crystal & system & functional & remark & IR band intensity per simulation cell (electric field along the surface normal) [km/mol] \\
\hline
α-cristobalite SiO$_{2}$(101) surface with 4.9 NH$_{2}$/nm² & band of the free N-H stretch of weakly hydrogen-bonded NH2 bonded to Hf and Si (one mode per cell) at the reacting site after the step N-H* + HfCl4 → N-HfCl3* + HCl, 1.6 nm² cell & PBEsol & not checked against measurements; one of several forms of this termination; the product may have lower forms & 11 \\